First-principles data

Q: What does DFT-HSE06 give for the Mg_{Si}-Cᵢ complex in 4H-SiC (4H polytype, charge -1, spin 1/2, on the quasi-cubic site of Si, about Cs symmetry, nucleus: Si with 5 C at 1.85 to 1.95 Å, 1.95 Å from the atom with the most spin) (remark: the isotropic part lacks core polarization)?
A: The principal ²⁹Si hyperfine value (smallest in size) is 31.2 MHz, the principal ²⁹Si hyperfine value (middle in size) is 36.2 MHz and the principal ²⁹Si hyperfine value (largest in size) is 39.6 MHz.

Task: estimate the DFT-HSE06 result for the Te_{Si}-Zn_{Si} complex in diamond cubic Si (#227) (charge +1, spin 1/2, about Cs symmetry, nucleus: Si with 4 Si at 2.36 to 2.37 Å, 2.36 Å from the atom with the most spin, mean of 2 alike) (remark: probably depends on the cell's size; the isotropic part lacks core polarization).
Answer: principal ²⁹Si hyperfine value (smallest in size) 1.07 MHz, principal ²⁹Si hyperfine value (middle in size) 1.91 MHz and principal ²⁹Si hyperfine value (largest in size) -13.3 MHz

Task: estimate the DFT-HSE06 result for the Al_{Si}-Al_{Si} complex in ZrSiO₄ (#141) (charge -1, spin 1/2, about Cs symmetry, nucleus: Si with 4 O at 1.62 to 1.63 Å, 3.55 Å from the atom with the most spin, mean of 2 alike) (remark: this charge is never the stable one; the isotropic part lacks core polarization).
Answer: principal ²⁹Si hyperfine value (smallest in size) 0.45 MHz, principal ²⁹Si hyperfine value (middle in size) 1.32 MHz and principal ²⁹Si hyperfine value (largest in size) 1.39 MHz

Q: What does DFT-HSE06 give for the Si_{La}-V_{La} complex in hexagonal La₂O₃ (#164) (charge -1, spin 1/2, about C1 symmetry, nucleus: Si with 4 O at 1.63 to 1.68 Å and 1 La at 3.25 Å, part of the defect, 3.85 Å from the atom with the most spin) (remark: this charge is never the stable one; the isotropic part lacks core polarization)?
A: The principal ²⁹Si hyperfine value (smallest in size) is -0.26 MHz, the principal ²⁹Si hyperfine value (middle in size) is 0.46 MHz and the principal ²⁹Si hyperfine value (largest in size) is 0.48 MHz.

Q: What does DFT-HSE06 give for Hg_{Si} in zinc-blende SiGe (an ordered alloy, charge -1, spin 1/2, about Cs symmetry, nucleus: Si with 4 Ge at 2.38 to 2.41 Å, 6.2 Å from the atom with the most spin) (remark: sensitive to the k-mesh; the isotropic part lacks core polarization)?
A: The principal ²⁹Si hyperfine value (smallest in size) is -7.07 MHz, the principal ²⁹Si hyperfine value (middle in size) is -7.30 MHz and the principal ²⁹Si hyperfine value (largest in size) is -16.6 MHz.

Task: estimate the DFT-HSE06 result for the C_{N}-C_{N} complex in sinoite (Si₂N₂O) (charge 0, spin 1, about C1 symmetry, nucleus: Si with 1 O at 1.62 Å, 2 N at 1.72 to 1.73 Å and 1 C at 1.80 Å, 4.15 Å from the atom with the most spin) (remark: the isotropic part lacks core polarization).
Answer: principal ²⁹Si hyperfine value (smallest in size) 16.3 MHz, principal ²⁹Si hyperfine value (middle in size) 17.9 MHz and principal ²⁹Si hyperfine value (largest in size) 18.5 MHz